## A15 V₃Ir, -3% [001] uniaxial strain
PBEsol results
remark: without LO-TO splitting
highest Γ-point phonon frequency: 355 cm^-1